Calculated properties

Formula  Symmetry  Theory  Formation energy [eV/atom]
Ga18O19(AsO4)5(NO3)  P1  HSEsol  -1.73